Calculated properties

Formula; Case; Method; Displacement of Zn from the lattice site in charge state -2 [Å]
tetragonal magnesium fluoride; Mg-site Zn (Zn_{Mg}); DD-RSH-CAM; 0.84